First-principles data

Na2ThOs4Si4 (No. 139) / r2SCAN / energy of formation -0.50 eV/atom
Al2SnS4 (P43212) / r²SCAN+rVV10 / volume 23.1 Å³/atom
Sc4Hf2C5 (No. 10) / r2SCAN / density 6.43 g/cm³ / cohesive energy 6.81 eV/atom / states at Fermi level 0.348 per eV per atom
ZnFe5O9 (No. 2) / r²SCAN+U / net moment 0.27 μB/atom
ZrZn5 (F-43m) / r2SCAN / energy of formation -0.03 eV/atom
SrCe(AsO4)2 (I-4m2) / r2SCAN / density 4.91 g/cm³ / energy above competing phases 8 meV/atom / cohesive energy 5.22 eV/atom
Ti3N (No. 182) / r2SCAN / density 4.75 g/cm³ / energy above competing phases 14 meV/atom / cohesive energy 5.79 eV/atom / states at Fermi level 0.35 per eV per atom
Cu5O4Cl (No. 11), (001)-oriented surface / r²SCAN+U+rVV10 / surface energy 0.99 J/m2
MoBe2 (No. 139) / r2SCAN / energy of the cheapest swap of two unlike atoms -1.63 eV
InPO4 (No. 62) / TASK / calculated excess of the least direct gap over the band gap in TASK 0.11 eV
Ir2TaO6 (P42/mnm), neutral O vacancy, O-rich / r2SCAN / defect formation energy 3.95 eV
Ti3C2N (No. 164) / r2SCAN / density 5.05 g/cm³ / energy above competing phases 6 meV/atom / states at Fermi level 0.22 per eV per atom
La3YMg2Te2Se6 (No. 14) / r2SCAN / bulk modulus 29 GPa
As3S4Cl (Pmn21) / r2SCAN / density 2.84 g/cm³ / energy above competing phases 8 meV/atom / cohesive energy 2.99 eV/atom
SnSe2 (No. 12) / r²SCAN+rVV10 / bulk modulus 37 GPa
Ca2CuAlO4 (No. 123), (100)-oriented surface / r2SCAN / surface energy 1.30 J/m2
NaPb3SnV3O12 (No. 147), (0001)-oriented surface, slab: large / the study of adsorption in HSE06 (starting from r²SCAN's structures) / adsorption energy of OH by HSE06 1.34 eV
Y2CI2 (No. 164) / rev-vdW-DF2 / volume 26.7 Å³/atom
WNi9Zn2 (I4/mmm) / r2SCAN / shear modulus 87 GPa / Young's modulus 229 GPa
NaSrSn3GeAs4 (R3m) / r²SCAN+rVV10 / density 5.47 g/cm³ / energy above competing phases 41 meV/atom / cohesive energy 3.42 eV/atom / states at Fermi level 0.15 per eV per atom
Hg2In30O46(O2) (No. 1) / r2SCAN / net moment 0.00 μB/atom
TaRhPt (No. 62), (100)-oriented surface / r2SCAN / work function 4.81 eV
B2AsP (No. 115) / r²SCAN+rVV10 / volume 12.6 Å³/atom
TiPt2Zn (No. 139), (111)-oriented surface / r2SCAN / work function 4.40 eV
FeOF (No. 62) / r²SCAN+U / mean surface energy of the equilibrium shape 0.82 J/m² / share of the equilibrium shape on its main form of face 44 % / elongation of the equilibrium shape 1.06
Hg2SiTe4 (No. 82) / r²SCAN+rVV10 / net moment 0.00 μB/atom
Ba24LaO25 (I4/m) / r2SCAN / shear modulus 37 GPa / Young's modulus 95 GPa
Hf6Sn3C4 (No. 187) / r2SCAN / density 11.38 g/cm³ / energy above competing phases 25 meV/atom / cohesive energy 6.88 eV/atom / states at Fermi level 0.29 per eV per atom
NbTeI3 (No. 13) / r²SCAN+rVV10 / calculated least direct gap 0.69 eV
Ga3AsTe2Se (No. 25) / r²SCAN+rVV10 / density 5.41 g/cm³ / cohesive energy 3.29 eV/atom
Cu4ZnGa2GeS8 (P-42m) / r²SCAN+rVV10 / net moment 0.00 μB/atom
CsBi6Hf15N12 (No. 162) / PBEsol / bulk modulus 75 GPa